Computed values

| Compound | Symmetry | Case | Theory | Remark | Result |
|---|---|---|---|---|---|
| aqueous [Ni(C5H5N)(H2O)5]²⁺ ion | - | octahedral, triplet, ligand bound by 1 ring N; ligand, in any protonation state: pyridine | ωB97M-V/SMD//B3LYP-D4 with no outer waters | - | intrinsic atomic orbital partial charge on nickel 1.39 e; intrinsic atomic orbital charge on the pyridine ligand 0.14 e; mean net charge per inner-sphere water molecule in the intrinsic atomic orbital basis 0.09 e; net atomic charge of the most positive H from IAO population analysis 0.435 e; net spin population (α − β) on Ni 1.77 |
| amorphous In-Ga-Zn-O (In:Ga:Zn = 3:1:1) | - | O atom (bonded to 3 In and 1 Ga at 1.88 to 2.33 Å), pristine, quenched model 1 | r2SCAN with semicore states | such values missed their lab check; a learned potential made the glass | C_Q (e²qQ/h) of ¹⁷O 3.35 MHz |
| amorphous In-Ga-Zn-O (In:Ga:Zn = 3:2:1) | - | In atom (bonded to 6 O at 2.11 to 2.39 Å), pristine, quenched model 2 | DFT-r2SCAN | such values missed their lab check, which had only other elements; a learned potential made the glass | C_Q (e²qQ/h) of ¹¹⁵In -157 MHz; EFG asymmetry parameter η 0.31 |
| ZnGaInO4 | P2/m, No. 10 | vacancy on the Zn sublattice (V_{Zn}), Ga and Zn ordered in rows, charge -1, spin 1/2, about Cs symmetry, nucleus: Ga with 5 O at 1.85 to 2.18 Å, 4.46 Å from the atom with the most spin, mean of 2 alike | DD-PBE0 on HSE06 geometries | this charge is never the stable one; the isotropic part lacks core polarization | A_iso(⁶⁹Ga) -6.28 MHz; axial hyperfine coupling constant b of ⁶⁹Ga (with A∥ = a + 2b) 0.40 MHz |